{"formula": "Mg3Fe3(AsO4)4", "sg": "P21/c", "xc": "r2SCAN+U", "formation enthalpy [eV atom⁻¹]": -1.90}
{"formula": "Pt3B", "sg": "Imm2", "xc": "DFT (r2SCAN)", "free-carrier plasma energy without interband screening [eV]": 6.17, "minimum Drude plasma frequency over polarization directions [eV]": 5.76, "energy of the lowest-lying plasmon [eV]": 22.28, "plasmonic figure of merit −ε′/ε″ at 633 nm": 0.48, "absorptance averaged over the solar spectrum in the opaque limit [%]": 34, "visible transmittance T_vis at a film thickness of 10 nm [%]": 28}
{"formula": "MgNi6Ga6", "sg": "Immm", "xc": "DFT (r2SCAN)", "ωp [eV]": 4.15, "rms Fermi velocity ⟨v_F²⟩^(1/2) [×10⁵ m/s]": 4.26, "interconnect figure of merit ρλ [×10⁻¹⁶ Ω m²]": 13.9, "smallest intraband plasma frequency [eV]": 2.80, "plasma frequency along the direction where it is highest [eV]": 5.57, "figure of merit ρλ along the optimal transport axis [×10⁻¹⁶ Ω m²]": 8.59}
{"formula": "YNbC2", "sg": "Pnma", "xc": "DFT (r2SCAN)", "mean imaginary part of the interband dielectric function from 800 to 2500 nm": 20}